Crystal, Space group, Case, Method, Remark, Result
"Si(111), with one OH on each top Si atom", -, "ordered monolayer of the silanetriol C4H12O3Si (O-H* + R-Si(OH)3 → O-Si(OH)2R* + H2O, R = butyl), 3.91 molecules/nm², 2 per cell", rev-vdW-DF2, this kind of calculation missed its lab check; the silanes aren't cross-linked, "monolayer thickness (from the uncoated surface's top atom to the molecules', not counting H) 6.4 Å"
Nb at the Rh Σ11 (113) symmetric tilt GB with [1-10] tilt axis (fcc), -, area per solute atom of 0.84 nm², r2SCAN, this method missed its lab check, segregation energy from a substitutional site in bulk Rh (negative if bound) (most stable site) -0.05 eV
"loss of one H atom from adsorbed (CH3)3CNH2 to the Mo(110) surface, leaving CH3C(CH2)(CH3)NH2* and H*, at an oxygen precoverage of 10.7 atoms per nm²", -, 1.12 nm² surface supercell, r²SCAN+rVV10//rev-vdW-DF2, "the same calculation in rev-vdW-DF2 missed its lab check on clean surfaces' barriers; the layer has a lower arrangement that the search missed; the layer rearranges into a higher form than its reference, and a lower one may exist", "activation barrier from the adsorbed reactant 1.01 eV; energy of the transition state less that on the clean surface, both relative to the gas 0.30 eV"
P on Si's site with added H near the interface of nitrided SiO2 on the polar faces of 4H-SiC, -, "5.8 Å inside 4H-SiC at interface 1 with nitrided SiO2 (Si face, (0001))", TASK, one site in one model; a metastable level in HSE06; the same calculation in HSE06 missed its lab check, transition level above valence band of 4H-SiC (+1/0) 0.82 eV
amorphous In-Ga oxide (In:Ga = 1:5), -, "O atom (bonded to 1 In and 2 Ga; 2.43 Å from the defect) at an O vacancy with two H 3.9 and 4.1 Å away (charge 0; as two H on metals; the missing O was bonded to 3 Ga; the metals nearest to the vacant site are Ga at 2.1 Å, Ga at 2.1 Å, Ga at 2.8 Å, Ga at 2.9 Å and Ga at 2.9 Å)", r2SCAN, such values missed their lab check; a learned potential made the glass; includes a lasting rearrangement of the glass, quadrupole coupling C_Q of ¹⁷O 6.33 MHz; field-gradient asymmetry η 0.59
4H-carborundum, -, "arsenic–hydrogen complex (As_Si–H_i), Si site with quasi-cubic stacking, spin magnetic moments of 1 μB in the +1 charge state and 0 μB in the 0 charge state, with the +1 state in a metastable atomic configuration", DD-r²SCAN, one charge is never the lowest (negative U); such values missed their lab check, vertical emission energy if radiative (electron capture at charge +1) 2.06 eV; vertical photoionization energy (electron release from charge 0) 3.28 eV; vertical emission energy if radiative (hole capture at charge 0) 0.22 eV; vertical photoionization energy (hole release from charge +1) 1.44 eV
zircon (ZrSiO4), -, "substitutional phosphorus on the silicon site (PSi), charge 0, spin 1/2, about Cs symmetry, nucleus: O with 1 Si at 1.63 Å and 2 Zr at 2.09 to 2.33 Å, 2.33 Å from the atom with the most spin", r²SCAN on HSE06 geometries, this charge is never the stable one; in a test radical the isotropic part was over 25% off the all-electron value, isotropic ¹⁷O hyperfine coupling a 0.45 MHz; axial ¹⁷O hyperfine coupling b (A∥ = a + 2b) -0.44 MHz
hafnium disilicide, Cmcm, "oxygen–vacancy complex (O_i–V_Si), vacant Si 4c position whose closest neighbor is Si, 2.58 Å away", PBEsol + defect scattering theory, not checked against measurements, residual resistivity in the dilute limit (averaged over directions) 49.6 μΩ cm per at.%